{"compound": "ZrN", "space_group": "Fm-3m", "system": "under [210] uniaxial tensile stress", "method": "DFT (r2SCAN)", "shortest Zr-N distance (among the unstrained crystal's neighbours, at the highest stress) [Å]": 2.24, "longest Zr-N distance (among the unstrained crystal's neighbours, at the highest stress) [Å]": 2.56}